Simulation summary

r2SCAN+U gives U<sub>3</sub>CrRb<sub>2</sub>O<sub>12</sub> (#166) an E<sub>form</sub> of -2.82 eV per atom.

hybrid DFT (HSE06) predicts that SrIrF6 (P-1) has a theoretical minimum direct band gap of 2.23 eV.

DFT (r2SCAN) gives Ca3B2N4 (Pnnm) an electron effective mass along [001] of 0.45 m_e, an electron mass parallel to the b-axis of 0.47 m_e and an electron effective mass along the a axis of 0.47 m_e.

r2SCAN shifted to the HSE06 gap predicts that PuAc<sub>3</sub>K<sub>4</sub>O<sub>8</sub> (#166) has a theoretical energy difference ΔE (absorption onset minus band gap) of 0.20 eV, an energy at which direct absorption first reaches 10 per micrometre of 5.88 eV, an α<sub>dir</sub>(589 nm) of 0.00 per μm and an ideal PCE at 0.5 μm absorber thickness (direct transitions only) of 8.9 %.

DFT (r2SCAN) gives L12 Ga<sub>3</sub>Lu an absorptive part of the interband relative permittivity at 3 eV of 15 and an absorptive part of the interband relative permittivity at 5 eV of 6.8.

DFT (r2SCAN) predicts that Cu2FeGeS4 (I-4) has a linear pressure coefficient of E<sub>g</sub> of 5.6 meV/GPa, a theoretical derivative of the band gap with respect to ln V of -0.45 eV, a theoretical derivative of the smallest direct gap with respect to ln V of 0.51 eV, a d(log moment)/d(log volume) of 0.20 and a bulk modulus of 81.2 GPa.

hybrid DFT (HSE06) gives C7H5ClO3 (P21/c) a theoretical band gap of 3.61 eV.

DFT (r2SCAN) gives Zn<sub>7</sub>Ta<sub>6</sub> (#166) an optical dielectric constant (real part, 633 nm) of -1.1 and an absorptive part ε<sub>2</sub> of the complex permittivity for 633 nm light of 24.

DFT (r2SCAN) gives RhMg<sub>2</sub>Ca<sub>8</sub> (#12) a Ca 3d partial density of states at the Fermi level per eV per Ca atom of 0.72 and a Rh 4d partial density of states at the Fermi level per eV per Rh atom of 0.18.

DFT (r2SCAN) gives Zn<sub>7</sub>MgBa<sub>2</sub> (#115) an average Ba Bader charge of 1.20 e, an average Mg Bader charge of 1.30 e and an average Zn Bader charge of -0.53 e.

r2SCAN+U predicts that InPtFeO<sub>6</sub> (#102) has a linear pressure coefficient of E<sub>g</sub> of -11.2 meV/GPa, a theoretical derivative of the band gap with respect to ln V of 2.02 eV, a theoretical derivative of the smallest direct gap with respect to ln V of 3.50 eV, a d(log moment)/d(log volume) of 0.67 and a bulk modulus of 181 GPa.

r2SCAN+rVV10 predicts that Ba<sub>2</sub>AtBr<sub>3</sub> (#115) has an effective hole mass parallel to the ab plane of 0.68 m_e and a hole eff. mass (c direction) of 13 m_e.